Computed values

- Ag4Ga4Sr3 (space group Immm): r2SCAN volume 24.2 Å³/atom
- FeMnP2 (space group Pmc2_1): r2SCAN volume 11.8 Å³/atom